La3RuPb in P63/mmc
functional: r²SCAN
decomposition energy ΔEd (compound minus competing phases): -18 meV per atom
electronic density of states at the Fermi level N(EF): 0.55 per eV per atom

Cu5 F1 O4 in P1
functional: r²SCAN
largest site-resolved magnetic moment: 0.62 μ_B
saturation magnetisation μ_0M_s: 0.00 T
min(E_non-FM) − EFM: -44 meV per magnetic atom

zinc thioaluminate in Cmc21
functional: r²SCAN
net magnetization: 0.00 μ_B/atom

Fe2In3VO9 in P63mc
functional: r2SCAN+U
net magnetization: 0.00 μ_B/atom

V2Se3 in R-3c
functional: r2SCAN+rVV10
remark: the magnetic order is undecided
largest site-resolved magnetic moment: 1.94 μ_B
saturation magnetisation μ_0M_s: 0.47 T
absolute value of the spin polarization at EF: 100 %

Cu2Se3 in P-3m1
functional: r2SCAN+rVV10
net magnetization: 0.00 μ_B/atom

In2TeS5 in P1
functional: r2SCAN+rVV10
ρ: 3.89 g/cm^3
decomposition energy ΔEd (compound minus competing phases): 114 meV per atom
cohesive energy Ec: 3.27 eV/atom

ZnBeWMoN4 in P3m1
functional: AFQMC on cohesion (against r2SCAN)
auxiliary-field quantum Monte Carlo correction to the cohesive energy: 0.21 eV/atom

C1 Ce1 Co1 in P21/c
functional: r²SCAN
ρ: 7.95 g/cm^3
decomposition energy ΔEd (compound minus competing phases): 76 meV per atom
cohesive energy Ec: 5.64 eV/atom
electronic density of states at the Fermi level N(EF): 0.64 per eV per atom

Al1 As2 In1 in Pna21
functional: r2SCAN+rVV10
ρ: 4.81 g/cm^3
decomposition energy ΔEd (compound minus competing phases): 5 meV per atom
cohesive energy Ec: 3.61 eV/atom

Ca1 Si1 Zr1 in P4/nmm
functional: r²SCAN
ρ: 3.60 g/cm^3
cohesive energy Ec: 4.67 eV/atom
electronic density of states at the Fermi level N(EF): 0.968 per eV per atom

NdMnSbO in P4/nmm
functional: r²SCAN
remark: 4f moments left out
largest site-resolved magnetic moment: 4.04 μ_B
saturation magnetisation μ_0M_s: 0.00 T
min(E_non-FM) − EFM: -347 meV per magnetic atom

Al2 Ge2 Mn1 Mo1 in C2
functional: r²SCAN
compression modulus: 128 GPa

Ba2 Hf2 O9 Ta1 Tl1 in P-3m1
functional: r²SCAN
ρ: 9.07 g/cm^3
decomposition energy ΔEd (compound minus competing phases): 0 meV per atom
cohesive energy Ec: 6.76 eV/atom

γ-MoC in P-6m2, (10-10) surface
functional: r²SCAN
surface energy γ: 3.10 J/m2

As2 Co1 Pd1 Sr2 in P-6m2, double counting: fixed, bands: r2scan, kelvin: 600
functional: r2SCAN+DMFT at 600 K with a fixed double counting, paramagnetic
DMFT-calculated electronic gap of the paramagnet: 0.0 eV
maximum single-axis long-lived local moment of the paramagnetic phase from DMFT: 1.37 μ_B
largest equal-time local moment along one axis in DMFT: 1.69 μ_B

V2O5 in I-42d
functional: r2SCAN+rVV10
ρ: 3.26 g/cm^3
cohesive energy Ec: 5.50 eV/atom
observed: V2O5 (Pmmn): cohesive energy 5.6292 eV per atom (0 K); V2O5 (rhombic, Pmmn): density 3.357 g/cm³ (291 K)

LiMnSe2 in Fd-3m
functional: r²SCAN
shear modulus μ: 28 GPa
E: 70 GPa

Cu3 Gd1 O3 in P2221
functional: r²SCAN
formation energy from the elements: -1.61 eV/atom

CaCr6Sn in Cmcm
functional: r²SCAN
ρ: 5.65 g/cm^3
decomposition energy ΔEd (compound minus competing phases): 95 meV per atom
cohesive energy Ec: 3.38 eV/atom

Cd1 In1 Li1 Te4 Zn1 in I-4, light: lamp, lifetime: 1, gap: HSE06, bands: semilocal
functional: AMSET (on r2SCAN's bands)
electron drift mobility in the PV cell: 280.0 cm2/V·s
hole mobility μp in the solar cell: 39.9 cm2/V·s

Li1 S2 Y1 in I-42d
functional: r²SCAN
ρ: 2.60 g/cm^3
cohesive energy Ec: 4.79 eV/atom

Si2 Sr1 V3 in C2/m
functional: r²SCAN
ρ: 4.08 g/cm^3
decomposition energy ΔEd (compound minus competing phases): 108 meV per atom
cohesive energy Ec: 4.64 eV/atom
electronic density of states at the Fermi level N(EF): 0.61 per eV per atom

C2 Cr5 Se1 in P-1
functional: r²SCAN
volume: 12.3 Å³/atom